At the PBEsol level, triclinic RhLa2CaS4O2 [P-1] shows a formation energy from the elements of -1.96 eV atom⁻¹.
According to r2SCAN, tetragonal SrH4N2 [I41/amd] has a formation energy from the elements of -0.66 eV atom⁻¹. Experiment gives it a formation enthalpy of -83.2 kcal/mol (298 K).
According to BEEF-vdW, FeCo4NiPd2 [Cm] (remark: doubtful: it includes the strain energy of another functional's geometry) has a formation energy from the elements of 0.08 eV atom⁻¹.
At the OFR2 level, BaMg2O3 [Immm] (remark: doubtful: it includes the strain energy of another functional's geometry) shows a formation energy from the elements of -2.70 eV atom⁻¹.
According to MS2, PbZnCd2SSe3 [Pm] (remark: doubtful: it includes the strain energy of another functional's geometry) has a formation energy from the elements of -0.50 eV atom⁻¹.
According to HSE06, rhombohedral Sn2CdZnO6 [R3] has a formation energy from the elements of -1.50 eV atom⁻¹.
According to r2SCAN, tetragonal NiCo4 [I4/m] has a formation energy from the elements of -0.01 eV atom⁻¹.
According to PBEsol, tetragonal InFeTi2 [P4/mmm] has a formation energy from the elements of -0.29 eV atom⁻¹.
At the MACE-MPA-0+D3(BJ) (machine-learned potential) level, Be2Ge2PAs3 [C2] shows a formation energy from the elements of -0.17 eV atom⁻¹.
At the optB88-vdW level, YLuInSc3Pd6 [Imm2] (remark: doubtful: it includes the strain energy of another functional's geometry) shows a formation energy from the elements of -0.90 eV atom⁻¹.
According to r2SCAN, monoclinic Ag2SiTe3 [Cc] has a formation energy from the elements of -0.10 eV atom⁻¹.
According to rev-vdW-DF2, cubic HgLiRb2F6 [Fm-3m] (remark: doubtful: it includes the strain energy of another functional's geometry) has a formation energy from the elements of -2.29 eV atom⁻¹.
At the PBEsol level, monoclinic W5V2 [C2/m] shows a formation energy from the elements of -0.09 eV atom⁻¹.
At the WC level, orthorhombic CoPSe (cobalt phosphoselenide) [Pbca] (remark: doubtful: it includes the strain energy of another functional's geometry) shows a formation energy from the elements of -0.50 eV atom⁻¹.
At the MACE-MPA-0 (machine-learned potential) level, tetragonal CoHf4P [P4/mcc] shows a formation energy from the elements of -0.63 eV atom⁻¹.
At the SevenNet-0 (machine-learned potential) level, monoclinic Ni8PtCo4 [C2/m] shows a formation energy from the elements of 0.01 eV atom⁻¹.
At the r2SCAN+D3(BJ) level, orthorhombic SnHfGe2O8 [Imm2] shows a formation energy from the elements of -2.29 eV atom⁻¹.
According to BEEF-vdW, LuSc3H4O4Se4 [Cm] (remark: doubtful: it includes the strain energy of another functional's geometry) has a formation energy from the elements of -1.81 eV atom⁻¹.
At the GAM level, orthorhombic InMoO4 [Cmmm] (remark: doubtful: it includes the strain energy of another functional's geometry) shows a formation energy from the elements of -1.42 eV atom⁻¹.
According to LDA, cubic AgHf2S4 [Fd-3m] (remark: doubtful: it includes the strain energy of another functional's geometry) has a formation energy from the elements of -1.38 eV atom⁻¹.
According to MS1, TaNb3Co12 [Im-3m] (remark: doubtful: it includes the strain energy of another functional's geometry) has a formation energy from the elements of -0.20 eV atom⁻¹.
According to SOGGA, ZrRh5In4 [P4/mmm] (remark: doubtful: it includes the strain energy of another functional's geometry) has a formation energy from the elements of -0.53 eV atom⁻¹.
According to PBEsol, MgY2Zn4 [C2/m] has a formation energy from the elements of -0.34 eV atom⁻¹.
At the HSE06+D3(BJ) level, an ultrathin sheet of monoclinic RhNb2S6 [C2/m] (1 monolayer) (remark: doubtful: it includes the strain energy of another functional's geometry) shows a formation energy from the elements of -0.89 eV atom⁻¹.